Calculations on FeNi8 (No. 139) with DFT (r2SCAN) yield a dω/dP of the highest-frequency phonon of 2.5 cm-1/GPa, a mode Grüneisen parameter γ(ω_max) of 1.98, a minimum mode Grüneisen parameter for frequencies at or above 50 cm-1 of 1.58 and a bulk modulus B of 221 GPa.
With DFT (r2SCAN), we obtain for YbGa4 (C2/m) a dω/dP of the highest-frequency phonon of 6.0 cm-1/GPa, a mode Grüneisen parameter γ(ω_max) of 1.52, a minimum mode Grüneisen parameter for frequencies at or above 50 cm-1 of 1.28 and a bulk modulus B of 66 GPa.